{"formula": "isolated Bi adatom at a close-packed step edge of Pt(100)", "xc": "transition-state theory on RPBE with r²SCAN+rVV10's prefactor", "remark": "the same calculation in r2SCAN+rVV10 missed its lab check on barriers", "rate per path of hopping along the step's foot (25 °C) [s⁻¹]": 26000, "rate per path of hopping along the step's foot (100 °C) [s⁻¹]": 1e+06, "rate per path of hopping along the step's foot (250 °C) [s⁻¹]": 6.6e+07, "rate per path of hopping along the step's foot (400 °C) [s⁻¹]": 6.6e+08}
{"formula": "single Pt adatom at an A step (with a square microfacet) of Zn(0001)", "xc": "transition-state theory on RPBE", "remark": "the same calculation in r2SCAN+rVV10 missed its lab check on barriers; the adatom is metastable, as it's lower once it enters or rearranges the surface; probably depends on the cell's size; the prefactor is assumed, and may be tenfold off; only a scale, as the barrier is under 3 kT", "rate per path of hopping along the step's foot (250 °C) [s⁻¹]": 1e+12, "rate per path of hopping along the step's foot (400 °C) [s⁻¹]": 2.2e+12}
{"formula": "single indium adatom at the B-type step edge, with its triangular microfacet, on silver (111)", "xc": "transition-state theory on r²SCAN+rVV10", "remark": "this method missed its lab check on barriers", "rate per path of hopping along the step's foot (25 °C) [s⁻¹]": 9.2e+07, "rate per path of hopping along the step's foot (100 °C) [s⁻¹]": 6.5e+08, "rate per path of hopping along the step's foot (250 °C) [s⁻¹]": 6e+09, "rate per path of hopping along the step's foot (400 °C) [s⁻¹]": 2.1e+10}
{"formula": "a single Nb adatom at an A step (with a square microfacet) of Os(0001)", "xc": "transition-state theory on PBEsol with r²SCAN+rVV10's prefactor", "remark": "the same calculation in r2SCAN+rVV10 missed its lab check on barriers", "rate per path of hopping along the step's foot (25 °C) [s⁻¹]": 2.1e-07, "rate per path of hopping along the step's foot (100 °C) [s⁻¹]": 0.0016, "rate per path of hopping along the step's foot (250 °C) [s⁻¹]": 44, "rate per path of hopping along the step's foot (400 °C) [s⁻¹]": 12000}
{"formula": "single tungsten adatom at the B-type step edge, with its triangular microfacet, on copper (111)", "xc": "transition-state theory on r²SCAN+rVV10", "remark": "this method missed its lab check on barriers; the adatom is metastable, as it's lower once it enters or rearranges the surface; functionals disagree on its spin", "rate per path of hopping along the step's foot (25 °C) [s⁻¹]": 3.2e+07, "rate per path of hopping along the step's foot (100 °C) [s⁻¹]": 2.8e+08, "rate per path of hopping along the step's foot (250 °C) [s⁻¹]": 3.3e+09, "rate per path of hopping along the step's foot (400 °C) [s⁻¹]": 1.3e+10}
{"formula": "single Co adatom at a close-packed step of fcc Co(100)", "xc": "transition-state theory on r²SCAN+rVV10 with RPBE's prefactor", "remark": "this method missed its lab check on barriers", "rate per path of hopping along the step's foot (25 °C) [s⁻¹]": 5.7e+06, "rate per path of hopping along the step's foot (100 °C) [s⁻¹]": 8.5e+07, "rate per path of hopping along the step's foot (250 °C) [s⁻¹]": 1.9e+09, "rate per path of hopping along the step's foot (400 °C) [s⁻¹]": 1e+10}
{"formula": "isolated Ti adatom at a close-packed step edge of Au(100)", "xc": "transition-state theory on PBEsol with r²SCAN+rVV10's prefactor", "remark": "the same calculation in r2SCAN+rVV10 missed its lab check on barriers; the adatom is metastable, as it's lower once it enters or rearranges the surface", "rate per path of hopping along the step's foot (25 °C) [s⁻¹]": 60, "rate per path of hopping along the step's foot (100 °C) [s⁻¹]": 9100, "rate per path of hopping along the step's foot (250 °C) [s⁻¹]": 2.8e+06, "rate per path of hopping along the step's foot (400 °C) [s⁻¹]": 6.7e+07}
{"formula": "single Mn adatom at an A step (with a square microfacet) of Hf(0001)", "xc": "transition-state theory on RPBE with PBEsol's prefactor", "remark": "the same calculation in r2SCAN+rVV10 missed its lab check on barriers; the program warned about an electronic state; functionals disagree on its spin; the slab's magnetism may be an artefact", "rate per path of hopping along the step's foot (25 °C) [s⁻¹]": 820000, "rate per path of hopping along the step's foot (100 °C) [s⁻¹]": 2.2e+07, "rate per path of hopping along the step's foot (250 °C) [s⁻¹]": 9.5e+08, "rate per path of hopping along the step's foot (400 °C) [s⁻¹]": 7.7e+09}
{"formula": "a single Co adatom at a close-packed step of Nb(110)", "xc": "transition-state theory on r²SCAN+rVV10 with PBEsol's prefactor", "remark": "this method missed its lab check on barriers; functionals disagree on its spin; the slab's magnetism may be an artefact", "rate per path of hopping along the step's foot (25 °C) [s⁻¹]": 1.6e+06, "rate per path of hopping along the step's foot (100 °C) [s⁻¹]": 2.8e+07, "rate per path of hopping along the step's foot (250 °C) [s⁻¹]": 7.4e+08, "rate per path of hopping along the step's foot (400 °C) [s⁻¹]": 4.5e+09}
{"formula": "single indium adatom at the B-type step edge, with its triangular microfacet, on aluminum (111)", "xc": "transition-state theory on PBEsol with r²SCAN+rVV10's prefactor", "remark": "the same calculation in r2SCAN+rVV10 missed its lab check on barriers", "rate per path of hopping along the step's foot (25 °C) [s⁻¹]": 2.4e+07, "rate per path of hopping along the step's foot (100 °C) [s⁻¹]": 2.2e+08, "rate per path of hopping along the step's foot (250 °C) [s⁻¹]": 2.8e+09, "rate per path of hopping along the step's foot (400 °C) [s⁻¹]": 1.2e+10}
{"formula": "single Ti adatom at an A step (with a square microfacet) of Mg(0001)", "xc": "transition-state theory on RPBE with r²SCAN+rVV10's prefactor", "remark": "the same calculation in r2SCAN+rVV10 missed its lab check on barriers; the adatom is metastable, as it's lower once it enters or rearranges the surface", "rate per path of hopping along the step's foot (25 °C) [s⁻¹]": 1.7e+07, "rate per path of hopping along the step's foot (100 °C) [s⁻¹]": 1.9e+08, "rate per path of hopping along the step's foot (250 °C) [s⁻¹]": 3.1e+09, "rate per path of hopping along the step's foot (400 °C) [s⁻¹]": 1.4e+10}